Simulation summary

In the lab, W18O49 (P2/m) shows a density of 7.78 g/cm³ (monoclinic, X-ray density). Within r2SCAN+U+rVV10, monoclinic W18O49 (space group P2/m, monoclinic) is found to have a ρ of 7.71 g/cm^3, a formation energy ΔEcp relative to the most competing phases of 9 meV atom⁻¹ and a DOS at the Fermi level of 0.10 per eV per atom.
Within r²SCAN, orthorhombic MoRu6Ga5 (space group Cmmm, orthorhombic) is found to have a V/N of 13.7 A^3/atom.